We ran RPBE on r²SCAN+rVV10 geometries on the Mo(110)/wz-Al0.67Sc0.33N(0001)/Mo(110) heterostructure under short-circuit conditions (8 cation planes thick, ordered alloy with zigzag chains of the rarer cation, bcc Mo strained to fit the film, abrupt single-domain model, with Sc in place of all the outermost cations at its top interface) (remark: not checked against measurements; carriers spilled into the film in r2SCAN+rVV10, so barriers and fields reflect a pinned band edge, not the interface) and found that its ΦBn(P↑) − ΦBn(P↓), averaged over both interfaces is 0.94 eV.